DFT results

Within GGA-PBEsol, Sc3Sn2Si3 (P-62m) (remark: doubtful: the cell and its end members may not have kept one structure) is found to have a mixing enthalpy with respect to P-62m Sc3Si5 and P-62m Sc3Sn5 of 106.0 meV/atom.